{"compound": "Hg(C6H5N3)(H2O)5²⁺ (aq)", "system": "distorted octahedral, singlet, ligand bound by 1 ring N, protonated at ring N; ligand, in any protonation state: benzotriazole", "method": "B3LYP-D4/C-PCM with no outer waters", "Hg-N(ring) coordination bond length [Å]": 2.190, "d_min(Hg–OH2) [Å]": 2.306, "longest Hg–OH2 bond length [Å]": 2.553}